compound, symmetry, system, functional, remark, result
otherwise Cl-terminated Si(001)-(2×1) with rebonded SB steps, -, "reaction CH3* + H* → CH4(g) (recombinative desorption) at two neighbouring rebonded atoms at a step's foot (Ge-CH3 and Ge-H), 4.73 nm² cell", r2SCAN+rVV10, -, zero-point correction to the activation barrier -0.11 eV
HfO2, P21/c, "baddeleyite structure, axes a < b < c, β = 100°, in compression along [100], other stresses relaxed", r²SCAN, -, lateral strain in the [010] direction at 0.8% axial compression 0.3 %; lateral strain in the [010] direction at 2% axial compression 0.8 %; lateral strain in the [010] direction at 4% axial compression 1.5 %; lateral strain in the [010] direction at 6% axial compression 2.3 %; lateral strain in the [010] direction at 8% axial compression 3.0 %; lateral strain in the [010] direction at 10% axial compression 3.6 %
gas-phase reaction CoCp(CO)2 + H2O → Co(OH)(CO)2 + CpH, -, -, transition-state theory on PBE0-D3(BJ), not checked against measurements; the products need a change of spin; the barrier from the reactants' complex may be much higher, "log10(k′/s⁻¹), with k′ the pseudo-first-order rate constant at 100 Pa co-reactant and 200 °C -14.6; log10(k′/s⁻¹), with k′ the pseudo-first-order rate constant at 100 Pa co-reactant and 300 °C -11.6; log10(k′/s⁻¹), with k′ the pseudo-first-order rate constant at 100 Pa co-reactant and 400 °C -9.5"
gas-phase reaction Al(Me-amd)(CH3)2 → AlH(CH3)2 + CH3NC(CH3)NCH2, -, "Me-amd: N,N'-dimethylacetamidinate", transition-state theory on PBE0-D3(BJ)//ωB97M-V with Lindemann falloff, "the same calculation in ωB97M-V missed its lab check on main-group rates; the saddle lies below the separated products; a bond opens before this saddle, over an unknown barrier", "upper bound on the rate constant as log10(k/s⁻¹), 300 °C, 100 Pa N2 -10.4"
otherwise H-terminated Si(110), -, "band of the Si-H stretch of SiH bonded to Ge and two Si (one mode per cell) at the reacting site before the step SiH2Cl* → SiH* + HCl(g) (at two bonded surface atoms (Ge-SiH2Cl and Ge-H)), 1.3 nm² cell", r2SCAN+rVV10, -, average length of the stretching bonds 1.491 Å; Cartesian IFC between the bonded atoms in the bond direction 16.1 eV/Å²
AlN, -, "tantalum substitutional on aluminum, charge +2, atom: Al with 4 N at 1.85 to 1.96 Å, 3.1 Å from the defect", r²SCAN, -, net Bader charge on Al in the ground state 2.40 e; Δq_Bader(Al) relative to the pristine bulk 0.00 e
H⁺ fragment ion production via e⁻ + (CH2SiH3)2 → SiH3CHCH2SiH3 + H⁺ + 2e⁻ in the gas phase, -, "parent molecule: 1,4-disilabutane", CCSD(T)//ωB97X-D3(BJ), not checked against measurements, thermodynamic threshold energy at 0 K 17.63 eV
the gas-phase reaction CdMe2 + H2O → CdMe(OH) + CH4, -, -, r2SCAN-D4//PBE0-D3(BJ), not checked against measurements, 298 K reaction enthalpy -50.8 kJ/mol